compound	space group	functional	result
Hf₂Y₂N₃	C2/m	the Boltzmann equation for a metal (on r2SCAN's electron-phonon coupling, with PBEsol's spin-orbit correction)	mean free path of electrons at 300 K in r2SCAN, with any correction for spin-orbit coupling 6.3 nm; phonon-limited resistivity at 300 K in r2SCAN, with any correction for spin-orbit coupling 52.90 μΩ cm; resistivity at 300 K of a square wire 8 nm wide in r2SCAN, with any correction for spin-orbit coupling 59.6 μΩ cm; Drude lifetime of the electrons at 300 K in r2SCAN, with any correction for spin-orbit coupling 14.1 fs; ratio of the highest to the lowest resistivity by direction in r2SCAN, with any correction for spin-orbit coupling 2.32; phonon-limited resistivity at 300 K along the best direction in r2SCAN, with any correction for spin-orbit coupling 36.90 μΩ cm
zirconium tin carbide MAX phase	-	the Boltzmann equation for a metal (on r2SCAN's electron-phonon coupling, with PBEsol's spin-orbit correction)	mean free path of electrons at 300 K in r2SCAN, with any correction for spin-orbit coupling 8.8 nm; phonon-limited resistivity at 300 K in r2SCAN, with any correction for spin-orbit coupling 17.93 μΩ cm; resistivity at 300 K of a square wire 8 nm wide in r2SCAN, with any correction for spin-orbit coupling 26.1 μΩ cm; Drude lifetime of the electrons at 300 K in r2SCAN, with any correction for spin-orbit coupling 11.5 fs; ratio of the highest to the lowest resistivity by direction 2.27; phonon-limited resistivity at 300 K along the best direction 14.59 μΩ cm